DFT results

gaseous Ni(OH)(iPr-amd)⁺, quartet, cation of: (N,N'-diisopropylacetamidinato)(hydroxo)nickel; r2SCAN-D4//ωB97X-D3(BJ) (remark: the doublet is spin-contaminated, so the true gap may differ much; a ground state's spin is unsure); electronic energy difference E(doublet) − E(quartet) 0.15 eV